First-principles data

- Mg2NiCu3 in R-3m, neutral Ni antisite on the Cu site, 24-atom cell, from the pure elements: r²SCAN formation energy 0.04 eV
- Ga4AlP4As in I-4m2, neutral Ga self-interstitial, 50-atom cell, from the pure elements: GGA-PBEsol formation energy 3.10 eV
- LaPd4Zn in Cmmm, neutral La self-interstitial, 36-atom cell, from the pure elements: r2SCAN+SOC (remark: doubtful: it includes the strain energy of another functional's geometry) formation energy 1.50 eV
- CsFeS2O8 in P-3, neutral S-site vacancy, 36-atom cell, from the pure elements: r²SCAN (remark: not the ground state) formation energy 9.10 eV
- In3GaN4 in R-3m, neutral N-site vacancy (next to 3 Ga and 3 In), 32-atom cell, from the pure elements: DFT-LDA (remark: doubtful: it includes the strain energy of another functional's geometry) formation energy 1.82 eV
- K3HfTa2O9 in P-3m1, neutral interstitial C atom, 45-atom cell, from the pure elements: HSE (remark: doubtful: it includes the strain energy of another functional's geometry) formation energy -2.57 eV
- LaYRh2Ge4 in C2/m, neutral Rh vacancy, 32-atom cell, from the pure elements: PET-MAD-S 1.6 (machine-learned potential) formation energy 2.18 eV
- Si6C5Ge in C222, neutral Ge antisite on the Si site (3-fold site), 72-atom cell, from the pure elements: r2SCAN+SOC (remark: doubtful: it includes the strain energy of another functional's geometry) formation energy 0.95 eV
- CoF2 in Pa-3, neutral F-site vacancy, 24-atom cell, F-rich: GGA-PBEsol (remark: not the ground state) formation energy 4.16 eV
- In6AsSb5 in C2, neutral Sb vacancy (site 2 of 5), 36-atom cell, from the pure elements: HSE (remark: doubtful: it includes the strain energy of another functional's geometry) formation energy 2.67 eV
- Au6Cu in P4/mmm, neutral Au-site vacancy (8-fold site), 28-atom cell, Cu-rich: r2SCAN+SOC (remark: doubtful: it includes the strain energy of another functional's geometry) formation energy 1.11 eV
- CaRh2GeP in I4mm, neutral Ca vacancy, 25-atom cell, from the pure elements: GGA-PBEsol formation energy 2.90 eV
- CdHg2S2Se in C2, neutral S vacancy, 24-atom cell, from the pure elements: rVV10 formation energy 1.45 eV
- BiIn3Sb2Te9 in P1, neutral Bi antisite on the In site (site 3 of 3), 30-atom cell, from the pure elements: OFR2 (remark: doubtful: it includes the strain energy of another functional's geometry) formation energy 0.26 eV
- Ag2In6Sn in Cm, neutral C interstitial, 27-atom cell, from the pure elements: HSE (remark: doubtful: it includes the strain energy of another functional's geometry) formation energy 3.06 eV
- W3MoGeSi7 in Imm2, neutral W-site vacancy (next to 2 Ge and 8 Si), 36-atom cell, from the pure elements: SCAN+rVV10 (remark: doubtful: it includes the strain energy of another functional's geometry) formation energy 3.00 eV